Simulation summary

- CsUVO6 (P21/c), (100) surface, ending in Cs over O: DFT (r2SCAN) mean in-plane tensile surface stress 0.1 N/m
- HoMnSi(001) surface (Pnma), Ho-terminated, with Si beneath: DFT (r2SCAN) mean in-plane tensile surface stress 0.6 N/m
- α-WO3(001) surface (P4/nmm), terminated by a half-occupied layer of O, with W beneath: DFT (r2SCAN) mean in-plane tensile surface stress 2.4 N/m
- La2Co2Ga2C (C2/m), (100) surface, ending in Ga (out of CoGa) over Co (out of CoGa) and La: DFT (r2SCAN) mean in-plane tensile surface stress 1.0 N/m
- TbCu4In(100) surface (F-43m), terminated by a half-occupied layer of Tb, with 2 Cu beneath: DFT (r2SCAN) mean in-plane tensile surface stress 1.4 N/m
- Sr3Ga2P4 (C2/c), (110) surface, ending in GaP over Sr: DFT (r2SCAN) mean in-plane tensile surface stress 0.9 N/m
- In2SnTe (I-42d), (001) surface, ending in half a plane of In over SnTe: r²SCAN+rVV10 mean in-plane tensile surface stress 1.2 N/m
- HoS(110) surface (Fm-3m), terminated by a half-occupied layer of HoS, with HoS beneath: DFT (r2SCAN) mean in-plane tensile surface stress 1.3 N/m